With DFT-PBEsol, we obtain for MnCo2InN in P4/mmm (-1.6% uniaxial strain along [001]) a theoretical band gap of 0.00 eV.